amorphous multicomponent oxide with In, Ga and Zn cations in a mole ratio of 1:3:2, O atom (of those within 4 Å) whose 1s level changes most at an O vacancy holding one H (charge -1; with two electrons trapped on metals); LAK ΔSCF on r²SCAN geometries (remark: not checked against measurements; a learned potential made the glass; some sites may ionize in a larger cell; some sites aren't minima in HSE06; some sites include a lasting rearrangement of the glass; most sites are probably less stable than at charge +1); 1σ of the O 1s CLS (N = 26 sites) 0.43 eV
c-In2O3, Zn_In–Va_In complex, 6-fold O-coordinated In site (mean distance 2.18 Å) and 6-fold O-coordinated In site (mean distance 2.19 Å), total magnetic moment 4 μB for q = +2 and 3 μB for q = +1; HSE06 (remark: the same atoms are lower as another defect; the spin is unsure); mass-weighted lattice relaxation ΔQ between the +2 and +1 charge states 2.95 amu^½ Å; ΔR_max between charge states +2 and +1 0.16 Å
W in Pm-3n, dissolved Ni; optB86b-vdW on r²SCAN geometries (remark: the same calculation in r2SCAN missed its lab check on differences between solutes); equilibrium activation energy for diffusion by the vacancy mechanism, relative to its most stable site 6.28 eV
gaseous Ir(Me-amd)(SiH2Cl)Cl(CO)2, Me-amd: N,N'-dimethylacetamidinate; ωB97X-D3(BJ); net dipole moment 3.81 D
reaction Co(iPr-amd)2* → Co(CH3CH(CH2)NC(CH3)NCH(CH3)CH3)(iPr-amd)* + H* on Co/Si-terminated CoSi(100) precovered with 20.5 Co per nm², 1.56 nm² cell, iPr-amd: N,N'-diisopropylacetamidinate; RPBE//rev-vdW-DF2 (remark: may include the slab's own magnetism; may be bound too weakly, as this method favours another spin); barrier height from the adsorbed reactant to the transition state 0.84 eV; transition-state energy relative to the gas-phase reactant 0.35 eV
β-Ga2O3 in C2/m, monoclinic, Li_Ga–Sn_Ga complex, charge -1, on the Ga site with 6 O at 1.94 to 2.07 Å, atom: O with 1 Ga at 1.80 Å, 1 Sn at 1.97 Å and 1 Li at 2.07 Å, 2.0 Å from the defect; HSE06 ΔSCF on r²SCAN geometries (remark: such values missed their lab check); oxygen 1s core-electron binding energy minus its value at the same site in the defect-free lattice -0.80 eV; O 1s core-level binding energy shift relative to the average over O sites in the perfect crystal -1.03 eV
thermal ALD of Ti5Si3 on Si/Ti-terminated Ti5Si3(0001) from Ti(N(CH3)2)2Cl2, then SiH2I2, doses: 10 Pa for 2 s then 100 Pa for 10 s, with 5 s purges; a mean-field microkinetic model on rev-vdW-DF2 (worse than guessing on published processes) (remark: this model missed its lab check; growth from the precursor alone may be false; the model has no sink for the precursor's carbon, so any that stays limits growth; some by-products' volatility is assumed; no growth of Ti5Si3, with solid SiC favoured; that may be false, as this functional puts deposition too far uphill; the precursor alone deposits more if its residues can form a compound); net GPC (Si, 400 °C) 0.00 atoms/nm²; net GPC (Ti, 400 °C) 0.00 atoms/nm²
carbon in place of oxygen plus added hydrogen close to where amorphous Al2O3 meets the (001) surface of bixbyite-phase In2O3, 0.4 angstroms inside the Al2O3 (amorphous) from interface 1; HSE06 (remark: one site in one model; the passivant doesn't stay bonded at the defect; its depth differs with its charge); M_tot (spin) for charge state +7 0.00 μB
wurtzite AlN in P63mc, hexagonal, Zn_Al–Zn_Al complex, charge 0, spin 1, about Cs symmetry, nucleus: Al with 4 N at 1.87 to 1.90 Å, 4.38 Å from the atom with the most spin, mean of 2 alike; HSE06 (remark: sensitive to the k-mesh); ²⁷Al quadrupolar coupling constant 4.85 MHz; asymmetry parameter η 0.48; integrated spin magnetization in the atom's Voronoi volume -0.003 electrons; s contribution to the site's PAW-sphere spin magnetisation -0.003 electrons; p-orbital spin population in the atom's PAW sphere -0.004 electrons; integrated d spin density inside the atomic PAW sphere 0.003 electrons
β-Si3N4(0001) surface with 6.0 NH2 groups and 6.0 NH groups per nm², etch step (*N)2(*NH)Si(CH3) + HF(g) → (*N)2(*NH)SiF + CH4(g) (HF replacing CH3), simulation cell of 1.50 nm²; r²SCAN+rVV10; energy of the highest occupied state of the initial slab, referenced to vacuum -4.31 eV; pre-reaction lowest unoccupied energy level of the slab with respect to vacuum -0.57 eV; slab HOMO energy vs. vacuum after reaction, with any gas-phase product removed -4.52 eV; bottom of the slab's unoccupied states relative to vacuum at the end of the step, with any evolved gas removed -0.61 eV
a free-standing (001) film of 6 cation layers cut from monoclinic (P21/c) ZrO2, 2×1 cell, bare, doped with 1 Ba for Zr and 1 O vacancy per 54 Å² cell, dopants in the middle layers; r²SCAN+rVV10 (remark: not checked against measurements; the doped film is only metastable; the k-mesh can miss a band edge); IP (surface with the higher vacuum level) 8.07 eV; E_vac − E_VBM at the surface with the lower E_vac 7.43 eV; higher-vacuum-level-side electron affinity 4.34 eV; E_vac − E_CBM on the side where the vacuum level is lower 3.70 eV; theoretical electronic band gap (counting any surface states) 3.73 eV
polar o-Hf0.75Zr0.25O2 with 6.25% of the cations replaced by Ga and 1.56% of the O sites left vacant as compensation, cell relaxed to zero stress, single Hf23Zr7Ga2O63 SQS, all units switched together via the tetragonal structure; HSE06 on r²SCAN+rVV10 geometries (remark: not checked against measurements; the tetragonal structure is distorted); polarisation switching barrier 46.6 meV per formula unit
amorphous multicomponent oxide with In, Ga and Zn cations in a mole ratio of 1:3:6, O atom (bonded to 1 Ga and 2 Zn; to 1 Ga and 3 Zn without the defect; 1.94 Å from the defect) at interstitial H (charge +1; as a hydroxyl; nearest metals Ga at 2.4 Å, Zn at 2.6 Å, Zn at 2.6 Å, Ga at 2.8 Å and Zn at 3.1 Å); HSE06 on r²SCAN geometries (remark: such values missed their lab check; a learned potential made the glass); ¹⁷O QCC (C_Q) 4.87 MHz
Si(100)-(2×1), with one F on each dimer atom, C atom (in C4H10Al; bonded to 2 H, C and Al; one of 2 alike) of reacted AlEt3 (split into C4H10AlF (with F from the slab, on F) and C2H5 (on Si)), coverage 0.85 per nm²; PBEsol ΔSCF on r²SCAN+rVV10 geometries (remark: not checked against measurements; other products may be lower); C 1s binding energy shift relative to C bonded to 2 H, C and Al in gas-phase triethylaluminum -0.47 eV
intermediate of the gas-phase ligand exchange Co(acac)2 + AlH(CH3)2 → CoH(acac) + Al(acac)(CH3)2, quartet, with both the old and the new bonds; acac: acetylacetonate; ωB97X-D3(BJ); ΔS(298 K, 1 bar) relative to separated reactants -168.3 J/(mol K); length of the additional Co-Al bond between the two reactants 2.75 Å; Co-Al Mayer bond order (extra bond between the reactants) 0.23; total Hirshfeld charge of the reactant 1 fragment 0.11 e; net spin population (α − β) on the first reactant moiety 2.92
Si2N2O in Cmc21, orthorhombic, B_Si–Va_N complex, minimum-energy configuration at every charge state; HSE06 (remark: the pair may not be bound; its two charges lie on unlike sites or axes; it may have changed its form; not checked against measurements); Fermi level above E_V at which the stable charge state changes between 0 and -2, with -2% biaxial strain in the (001) plane 5.259 eV
trimethylsilylated α-cristobalite SiO2(101) (2.4 OSiMe3/nm², 2.4 OH/nm²), one impact of a neutral 25 eV Ar atom, incident along the normal, on a line that passes 1.79 Å from H 0.4 Å above the top and 1.19 Å from H 0.1 Å below the top, slab at 0 K, depths below the host's highest atom, negative above it; r²SCAN molecular dynamics (remark: the total energy wasn't well conserved; one trajectory, not a mean); E_kin,slab(t = 1.2 fs) 0.00 eV; E_kin,slab(t = 7.1 fs) 0.00 eV; E_kin,slab(t = 13 fs) 0.01 eV; E_kin,slab(t = 19 fs) 0.22 eV; E_kin,slab(t = 25.1 fs) 1.10 eV; E_kin,slab(t = 31.5 fs) 2.01 eV
oxygen vacancy with an added nitrogen atom near the interface of amorphous Al2O3 deposited on β-Ga2O3(-201), 1.1 angstroms inside the Al2O3 (amorphous) from interface 1; TASK (remark: one site in one model; one charge is only metastable; the glass itself may hold the carrier; the same calculation in HSE06 missed its lab check); (+3/+2) charge-state transition level above the valence-band edge of β-Ga2O3 -0.15 eV; (+1/0) charge-state transition level above the valence-band edge of β-Ga2O3 0.62 eV
formation of 2 SiH3* from Si2H6* on Ru(0001) with acac preadsorbed at an areal density of 1.9 nm⁻², 1.59 nm² cell, acac: acetylacetonate; optB88-vdW//rev-vdW-DF2 (remark: not checked against measurements; an adsorbate has partly split; it may split as it lands; a bond is so stretched that an adsorbate may be little more than its pieces); reaction energy at infinite separation of the adsorbed species -0.16 eV
amorphous Ga-Zn oxide (Ga:Zn = 1:2), Zn atom (bonded to 5 O; 3.25 Å from the defect) at interstitial H (charge -1; as a hydroxyl; nearest metals Zn at 2.4 Å, Zn at 2.4 Å, Ga at 2.5 Å, Zn at 2.9 Å and Zn at 3.1 Å); LAK on r²SCAN geometries (remark: such values missed their lab check; a learned potential made the glass; metals trap two of the electrons, and in HSE06 such forms are almost never as stable as charge +1; includes a lasting rearrangement of the glass); nuclear quadrupole coupling constant C_Q of ⁶⁷Zn -11.5 MHz
a bilayer of H-MoSeTe (Se-Mo-Te from the bottom) on H-MoSeTe (Te-Mo-Se from the bottom) sliding from AbA BaB to AbA CbC stacking, sites lettered from the bottom, anions in capitals; optB86b-vdW (remark: not checked against measurements; sensitive to the choice of valence shells); interlayer binding energy E_b (AbA BaB stacking) 25.08 meV/Å²; activation energy for sliding away from AbA BaB stacking 20.88 meV per unit cell; areal energy barrier for lateral sliding out of the AbA BaB stacking order 2.079 meV/Å²; sliding energy barrier from AbA CbC stacking 12.38 meV per unit cell; peak interlayer shear stress on sliding from AbA BaB stacking 470 MPa
a-InZnO (In:Zn = 1:2), In atom (bonded to 6 O; 2.78 Å from the defect) at interstitial H (charge -1; as a hydroxyl; nearest metals Zn at 2.5 Å, Zn at 2.7 Å, In at 2.8 Å, Zn at 2.8 Å and In at 3.1 Å); HSE06 on r²SCAN geometries (remark: such values missed their lab check, which had only other elements; a learned potential made the glass; it may ionize in a larger cell; metals trap two of the electrons, and in HSE06 such forms are almost never as stable as charge +1; includes a lasting rearrangement of the glass); quadrupole coupling constant C_Q of ¹¹⁵In -76 MHz
hexagonal La2O3, Si_La–H_i complex, charge +1, spin 1/2, about C1 symmetry, nucleus: La with 7 O at 2.40 to 2.85 Å, 3.84 Å from the atom with the most spin; DD-PBE0 on HSE06 geometries (remark: this charge is never the stable one; probably depends on the cell's size); integrated spin magnetization in the atom's Voronoi volume 0.129 electrons
Pb at the Σ9 (114)[1-10] symmetric tilt grain boundary in bcc Mo, substituting for Mo 2.1 Å from the boundary plane, one solute atom per 0.84 nm²; r2SCAN (remark: this method missed its lab check); E_seg vs. substitutional solute in bulk Mo (E_seg < 0: segregation favored) -0.98 eV
MoSi2 in P6222, hexagonal, C40 phase, pure shear stress on the (0001) plane in the [-12-10] direction; r2SCAN (remark: treated as a metal, though r2SCAN gives it a small gap); deformation energy (24.5% strain in shear) 297.8 meV per atom
bare Au(111), ordered monolayer of the alcohol C12H26O (R-OH → RO* + ½ H2, R = dodecyl), 4.58 molecules per nm², 1 per cell; BEEF-vdW on rev-vdW-DF2 geometries (remark: this kind of calculation missed its lab check; such changes were mostly too negative; without the herringbone reconstruction); work function change upon coating -0.70 eV
single Ga interstitial in densified amorphous SiO2, +1 charge state, average over supercells; r2SCAN (remark: the glass is a bond-switching model); Q_Bader(Ga) at the saddle point of the migration path 0.84 e; total magnetic moment at the transition state of migration 0.0 μB; shortest interatomic distance to Ga at the migration transition state 2.20 Å; strain energy of the glass at the transition state of migration 0.86 eV
interstitial O in amorphous Ga-Zn oxide (Ga:Zn = 5:1), at a site where it rests at charge 0 as a peroxide ion, with O bonded to Ga at 1.89 Å, and O bonded to Ga at 1.93 Å, Ga at 1.96 Å; r2SCAN (remark: a learned potential made the glass; not checked against measurements, and a related check on crystals missed; a single hole may be bound too weakly; one site in one model; a lower form of another sort isn't counted); (0/-1) thermodynamic transition level below the conduction band edge 0.84 eV; (-1/-2) thermodynamic transition level below the conduction band edge 1.73 eV; (-1/-2) thermodynamic transition level above the valence band edge 0.44 eV
gaseous HfF(NMe2), name: (dimethylamido)fluorohafnium; binary-encounter-Bethe (BEB) theory on G0W0 levels//ωB97X-D3(BJ) (remark: not checked against measurements); electron-impact TICS at 8 eV 0.694 Å²; electron-impact TICS at 10 eV 1.74 Å²; electron-impact TICS at 12 eV 2.78 Å²; electron-impact TICS at 15 eV 4.29 Å²; electron-impact TICS at 20 eV 7.33 Å²; electron-impact TICS at 30 eV 11.4 Å²
Ge vacancy near the SiO2/Si0.75Ge0.25(110) interface (Si0.75Ge0.25 strained to Si), 6.8 Å from interface 1 on the Si0.75Ge0.25 side, at a site with 1 Ge and 3 Si nearest neighbours; TASK (remark: one site in one model; one charge is only metastable; the defect moves or rebonds away from this site; the same calculation in HSE06 missed its lab check); thermodynamic charge-state transition energy (-2/-3) from the valence band top of Si0.75Ge0.25 1.34 eV
Ir(111), with a quarter layer of O in fcc hollows (2×2), Cl atom (bonded to Ir of the surface) of reacted MoCl5 (split into Cl4Mo (on Ir and O) and Cl (on Ir)), coverage 0.98 per nm²; r²SCAN on r²SCAN+rVV10 geometries (remark: other products may be lower); net Bader charge of the chlorine atom in the ground state -0.36 e; Bader charge of Cl with the core hole (hole charge included) 0.07 e; ΔN_Bader of the adsorbate (core-hole state minus ground state, overestimates charge transfer) 0.66
the reaction Ta(CH3)3Cl2* → Ta(CH3)2Cl2* + CH3* on Si-terminated TaSi2(10-12) precovered with 6.5 CH3 per nm², 1.53 nm² cell; RPBE//rev-vdW-DF2 (remark: the surface itself rearranges; the layer rearranges into a higher form than its reference, and a lower one may exist; the reactant is unbound in this method, so this means little); barrier height from the adsorbed reactant to the transition state 3.64 eV